First-principles data

formula  symmetry  case  method  surface energy γ [J/m^2]
SnHgCu$_2$TeS$_3$ (20$\bar{1}$) surface  Cm, #8  -  DFT-r2SCAN  0.36
Hf$_2$O (101) surface  Pnnm, #58  -  DFT-r2SCAN  2.04
Pt7Au  Fm-3m  (111) surface  DFT-r2SCAN  1.56
W$_2$Nb$_3$Ta$_8$ ($\bar{2}$11) surface  P$\bar{1}$, #2  -  DFT-r2SCAN  2.64